rSCAN gives LiNbPtHg in F-43m a V/N of 16 Å³/atom.